First-principles data

## clean Si(001)-2×1, band of the bend of GeH bonded to three Si (2 modes per cell) at the reacting site after the step GeH4(g) → GeH3* + H* (at neighbouring atoms of two dimers in one row (bare Ge and bare Ge)), 2.4 nm² cell
rev-vdW-DF2 results
remark: not checked against measurements; the product may have lower forms
infrared intensity (per cell, field normal to the surface): 0.1 km/mol

## α-cristobalite SiO$_{2}$(101) slab bearing 4.9 single silanols (≡Si-OH) per square nanometer of surface, band of the Si-O stretch of O bonded to Hf and Si (mixed with the Hf-O stretch of O bonded to Hf and Si; one mode per cell) at the reacting site after the step O-HfCl3* + H2Se → O-HfCl2(SeH)* + HCl (earlier: HfCl4 binds at O-H and loses Cl as HCl), slab model with a cell area of 1.6 nm²
DFT (PBEsol) results
remark: not checked against measurements; the product may have lower forms; rough, from few k-points
infrared intensity (per cell, summed over both in-plane directions): 300 km/mol

## Ru(0001) with 0.25 ML of O in hcp hollows, (2×2), band of the rock of CH3 bonded to N (the highest in wavenumber of 3 such; one mode per cell) at the reacting site after the step SiMe3(NMe2) → SiMe3* + NMe2*, slab model with a cell area of 1.0 nm²
rev-vdW-DF2 results
remark: not checked against measurements; the product may have lower forms
infrared intensity (per cell, field normal to the surface): 1.1 km/mol

## AlN(10-10), with one OH on each top Al and one H on each top N, band of the rock of CH3 bonded to N (the 2nd highest in wavenumber of 3 such; 3 modes per cell) at the reacting site after the step O-H* + Hf(NMe2)4 → O-Hf(NMe2)3* + HNMe2, 0.9 nm² cell
DFT (PBEsol) results
remark: not checked against measurements; the product may have lower forms; rough, from few k-points
infrared intensity (per cell, summed over both in-plane directions): 14 km/mol

## NH$_{2}$/NH-terminated amorphous Si$_{3}$N$_{4}$ (4.3 NH$_{2}$/nm², 4.3 NH/nm²), band of the antisymmetric Si-N stretch of N bonded to Hf and three Si (the higher in wavenumber of 2 such; 2 modes per cell) at the reacting site after the step N-H* + HfCl4 → N-HfCl3* + HCl, slab model with a cell area of 1.2 nm²
DFT (PBEsol) results
remark: not checked against measurements; one small patch, and a learned potential made the glass; the product may have lower forms
infrared intensity (per cell, field normal to the surface): 16 km/mol

## a-InGaZnO$_{4}$ terminated by OH at an areal density of 6.9 nm⁻², band of the bend of OH bonded to Ga and In (the 4th highest in wavenumber of 4 such; one mode per cell) at the reacting site before the step O-H* + O-AlCl2* → (O)2AlCl* + HCl (earlier: AlCl3 monomer binds at O-H and loses Cl as HCl), slab model with a cell area of 1.2 nm²
rev-vdW-DF2 results
remark: not checked against measurements; one small patch, and a learned potential made the glass; other bonds also changed, which the equation doesn't show
infrared intensity (per cell, field normal to the surface): 1.9 km/mol

## clean Si$_{0.75}$Ge$_{0.25}$(001)(2×1), band of the rock of SiH2 bonded to two Si (mixed with the wag of H bonded to two Si; motion of the slab's own bonds; the higher in wavenumber of 2 such; one mode per cell) at the reacting site after the step Si2H6(g) → Si2H5* + H* (at the two atoms of one dimer (bare Si and bare Si)), slab model with a cell area of 2.4 nm²
r2SCAN+rVV10 results
remark: not checked against measurements; the product may have lower forms
infrared intensity (per cell, field normal to the surface): 2.2 km/mol

## pristine Mo(110) slab, band of the rock of CH3 bonded to C (mixed with the C-C stretch of CH3 bonded to C; the highest in wavenumber of 8 such; 2 modes per cell) at the reacting site after the step SiH3(NiPr2) → SiH3* + NiPr2*, slab model with a cell area of 1.1 nm²
DFT (PBEsol) results
remark: not checked against measurements; the product may have lower forms
infrared intensity (per cell, field normal to the surface): 7.4 km/mol

## hydroxylated m-HfO$_{2}$($\bar{1}$11) with 2.3 terminal and 2.3 bridging OH groups per nm², band of the O-H stretch of hydrogen-bonded OH bonded to two Hf (the 2nd highest in wavenumber of 3 such; one mode per cell) at the reacting site after the step O-H* + TaCl5 → O-TaCl4* + HCl, slab model with a cell area of 1.3 nm²
DFT (PBEsol) results
remark: not checked against measurements; the product may have lower forms; rough, from few k-points
infrared intensity (per cell, summed over both in-plane directions): 2200 km/mol

## amorphous Al2O3 with 7.2 OH per nm², band of the O-H stretch of OH bonded to Al (the lower in wavenumber of 2 such; one mode per cell) at the reacting site before the step O-H* + HfCl4 → O-HfCl3* + HCl, 1.1 nm² cell
DFT (PBEsol) results
remark: not checked against measurements; one small patch, and a learned potential made the glass; other bonds also changed, which the equation doesn't show; rough, from few k-points
infrared intensity (per cell, summed over both in-plane directions): 15 km/mol

## clean MgO(100) slab, band of the antisymmetric deformation of CH3 bonded to Si (mixed with the antisymmetric deformation of CH3 bonded to N; 3 modes per cell) at the reacting site after the step SiMe3(NMe2) → SiMe3* + NMe2*, slab model with a cell area of 1.4 nm²
r2SCAN+rVV10 results
remark: not checked against measurements; the product may have lower forms
infrared intensity (per cell, field normal to the surface): 3.8 km/mol